First-principles data

Task: estimate the r²SCAN result for Pb2Ta2Sc3B8 in Pmmm.
Answer: magnetic moment 0.00 Bohr magnetons per atom

Q: What does r²SCAN give for Al7CoNb4 in P-3m1?
A: The mass density is 5.62 g/cc, the signed distance to the hull of all other phases (positive above) is -6 meV atom⁻¹, the cohesive energy (E_coh) is 5.10 eV atom⁻¹ and the density of states at the Fermi energy is 0.29 per eV per atom.

Task: estimate the r²SCAN result for AuTmS2 in R-3m (remark: 4f moments left out).
Answer: magnetic moment 0.00 Bohr magnetons per atom

Q: What does GGA-PBEsol give for the (1 2 2) surface plane of Zr2HfSc6 in Amm2?
A: The surface energy is 1.51 J m-2.

Q: What does r²SCAN give for the (0 1 1) surface plane of Mg8PbSi7F48 in P1 (remark: may be polar)?
A: The surface energy is 0.43 J m-2.

Task: estimate the r²SCAN result for Ta6KSi6N15 in P-62m.
Answer: G 64 GPa and E 164 GPa

Task: estimate the r2SCAN+rVV10 result for Bi2S3 (bismuth(III) sulfide) in P21/c.
Answer: mass density 6.68 g/cc, signed distance to the hull of all other phases (positive above) 98 meV atom⁻¹ and cohesive energy (E_coh) 3.22 eV atom⁻¹
Measurements on Bi2S3 (Pnma) find a cohesive energy of 2.89 eV per atom (heats of formation). Measurements on Bi2S3 (bismuthinite, Pnma) find a density of 6.81 g/cm³ (mineral, from specific gravity).

Task: estimate the band alignment in G0W0 (on r2SCAN's bands) result for the (1 0 0) surface plane of AuCs2I5 in I4mm (remark: about 1.2 eV less on a face of like energy).
Answer: G0W0 ionization potential 6.38 eV, G0W0 electron affinity 4.96 eV and hole barrier height from Si (G0W0, most stable facet) 0.45 eV